We ran G0W0@ωB97X-D3(BJ)//ωB97X-D3(BJ) on gaseous Ru(acac)(CO) (name: (acetylacetonato)(carbonyl)ruthenium) (remark: not checked against measurements) and found that its binding energy of occupied level 25, counted from the highest, with levels of like energy grouped is 31.5 eV and its binding energy of occupied level 26, counted from the highest, with levels of like energy grouped is 33.5 eV. When gaseous InMe(acac) (name: (acetylacetonato)(methyl)indium) is calculated with G0W0@ωB97X-D3(BJ)//ωB97X-D3(BJ) (remark: not checked against measurements), the binding energy of occupied level 25, counted from the highest, with levels of like energy grouped is 24.7 eV and the binding energy of occupied level 26, counted from the highest, with levels of like energy grouped is 31.4 eV. When gaseous Ru(cod)(CO) (name: carbonyl(1,5-cyclooctadiene)ruthenium) is calculated with G0W0@ωB97X-D3(BJ)//ωB97X-D3(BJ) (remark: not checked against measurements), the binding energy of occupied level 25, counted from the highest, with levels of like energy grouped is 25.7 eV and the binding energy of occupied level 26, counted from the highest, with levels of like energy grouped is 33.6 eV. We ran G0W0@ωB97X-D3(BJ)//ωB97X-D3(BJ) on gaseous Ir(Me-amd)2 (name: bis(N,N'-dimethylacetamidinato)iridium) (remark: not checked against measurements) and found that its binding energy of occupied level 25, counted from the highest, with levels of like energy grouped is 16.1 eV, its binding energy of occupied level 26, counted from the highest, with levels of like energy grouped is 16.2 eV, its binding energy of occupied level 27, counted from the highest, with levels of like energy grouped is 17.1 eV, its binding energy of occupied level 28, counted from the highest, with levels of like energy grouped is 20.8 eV, its binding energy of occupied level 29, counted from the highest, with levels of like energy grouped is 22.8 eV and its binding energy of occupied level 30, counted from the highest, with levels of like energy grouped is 23.6 eV. When gaseous CoCl2(NMe3) (name: dichloro(trimethylamine)cobalt) is calculated with G0W0@ωB97X-D3(BJ)//ωB97X-D3(BJ) (remark: not checked against measurements), the binding energy of occupied level 25, counted from the highest, with levels of like energy grouped is 17.7 eV, the binding energy of occupied level 26, counted from the highest, with levels of like energy grouped is 17.8 eV, the binding energy of occupied level 27, counted from the highest, with levels of like energy grouped is 21.1 eV, the binding energy of occupied level 28, counted from the highest, with levels of like energy grouped is 23.6 eV, the binding energy of occupied level 29, counted from the highest, with levels of like energy grouped is 23.7 eV and the binding energy of occupied level 30, counted from the highest, with levels of like energy grouped is 24.1 eV. We ran G0W0@ωB97X-D3(BJ)//ωB97X-D3(BJ) on gaseous Mo(NtBu)2(NMe2) (name: bis(tert-butylimido)(dimethylamido)molybdenum) (remark: not checked against measurements) and found that its binding energy of occupied level 25, counted from the highest, with levels of like energy grouped is 27.2 eV. We ran G0W0@ωB97X-D3(BJ)//ωB97X-D3(BJ) on gaseous Mo(dmae) (name: (2-dimethylaminoethoxo)molybdenum) (remark: not checked against measurements) and found that its binding energy of occupied level 25, counted from the highest, with levels of like energy grouped is 29.7 eV. When gaseous CoH(cod) (name: (1,5-cyclooctadiene)hydridocobalt) is calculated with G0W0@ωB97X-D3(BJ)//ωB97X-D3(BJ) (remark: not checked against measurements; a ground state's spin is unsure), the binding energy of occupied level 25, counted from the highest, with levels of like energy grouped is 16.8 eV, the binding energy of occupied level 26, counted from the highest, with levels of like energy grouped is 17.8 eV, the binding energy of occupied level 27, counted from the highest, with levels of like energy grouped is 18.5 eV, the binding energy of occupied level 28, counted from the highest, with levels of like energy grouped is 20.0 eV, the binding energy of occupied level 29, counted from the highest, with levels of like energy grouped is 22.0 eV and the binding energy of occupied level 30, counted from the highest, with levels of like energy grouped is 22.7 eV.